Calculated properties

Compound, Symmetry, Case, Theory, Result
wurtz-stannite Ag2CdSiS4, -, "+2.4% biaxial strain in (010), no Poisson relaxation", MACE-MPA-0+D3(BJ) (machine-learned potential), strain energy 9.439 meV atom⁻¹; average in-plane stress (σxx + σyy)/2 (tensile > 0) 2.762 GPa
RbCsI2O6, Pm, -, DFT (r2SCAN), calculated band gap 3.29 eV